compound & system & theory & lowest zone-center optical phonon frequency (negative if imaginary) [cm^-1] & direction-averaged optical dielectric constant & n∞ (orientational average) & signed birefringence (nε − nω) & observed \\
\hline
4H-carbon & +1.6% [0001] uniaxial strain & PBEsol & 386.6 & 5.906 & 2.430 & 0.087 & unstrained C (4-coordinated C): refractive index = 2.42 (at 589 nm); unstrained C (graphite, P63/mmc): size of the birefringence = 0.5 (single crystal); unstrained C (phase not stated): electronic permittivity = 5.7 (optical dielectric constant) \\